| Formula | Space group | Case | Functional | Remark | Result |
|---|---|---|---|---|---|
| ZrSc₂Ti₃Sn₃ | Amm2, No. 38 | - | r²SCAN | - | formation energy -0.48 eV per atom |
| NbRu₈ | I4/mmm, No. 139 | - | LDA | - | density of states within about 0.2 eV of the Fermi level 1.099 states/eV per atom |
| Mo₃InC₂ | P6₃/mmc, No. 194 | - | HSE06 | without LO-TO splitting | highest zone-center phonon 623 cm⁻¹ |
| Co₃Ni₃Pd₂ | Pmmm, No. 47 | - | r²SCAN | doubtful: it includes the strain energy of another functional's geometry | formation energy 0.04 eV per atom |
| MnPb₄ | Fmmm, No. 69 | on the lattice of MnSn4 | PBEsol | - | density of states within about 0.4 eV of the Fermi level 0.601 states/eV per atom; largest spin moment on one atom 2.729 μB |
| SbAsTe3 | C2/m | - | r²SCAN+D4+SOC | - | volume 31.0 Å³ per atom |
| Pt₂FeNi | Imm2, No. 44 | - | HSEsol | - | theoretical band gap 0.00 eV |
| Ga₂InB₂As₅ | Imm2, No. 44 | - | r²SCAN | - | theoretical smallest direct gap 0.290 eV |
| Al₃CoNi | P3m1, No. 156 | on the lattice of Al3NiPt | r²SCAN | - | bulk modulus 96 GPa |
| C₆H₆BrN | P2₁/m, No. 11 | - | rVV10 | without LO-TO splitting | highest zone-center phonon 3127 cm⁻¹ |
| Ca₂AuCu₄As₃ | P-4m2, No. 115 | -1.2% biaxial strain in the (001) plane | PET-OMAD-S (machine-learned potential) | - | energy relative to the unstrained cell 1.495 meV/atom; mean in-plane stress, positive in tension -1.193 GPa |
| In₃Al₄As₄Sb₃ | R3m, No. 160 | - | SevenNet-0 (machine-learned potential) | - | volume 28.9 Å³ per atom |